* Pb2Ge2STe3 (R3m, #160): RS-DDH theoretical minimum vertical band gap 0.994 eV
* cubic pyrochlore Ca2Ta2O7, at 2.5 GPa: r²SCAN wavenumber of the lowest-lying optical phonon at the Brillouin zone centre (negative if imaginary) 54.70 cm^-1, ⟨ε_∞⟩ 4.485, isotropically averaged refractive index n(λ → ∞) 2.118, birefringence (n_e − n_o) 0.000
* Mg3TiAg4 (P4/mmm, #123): SOGGA wavenumber of the lowest-lying optical phonon at the Brillouin zone centre (negative if imaginary) 51.95 cm^-1
* InGaAl2N4 (Cm, #8): r²SCAN static ε_r 9.6
* LaAg5 (F-43m, #216): PBEsol+D3(BJ) near-Fermi-level density of states (DOS, window half-width ≈ 0.2 eV) 0.562 states/eV per atom
* V4TiC4 (I4/m, #87): GGA-PBEsol volume per atom 9.9 Å^3/atom
* BaCu2Si2N (Fmmm, #69): HSE volume per atom 16.7 Å^3/atom
* Na2RuBr6 (R-3, #148): r²SCAN near-Fermi-level density of states (DOS, window half-width ≈ 0.2 eV) 0.523 states/eV per atom, spin polarization near the Fermi level -100 %, largest atomic spin magnetic moment 1.465 μB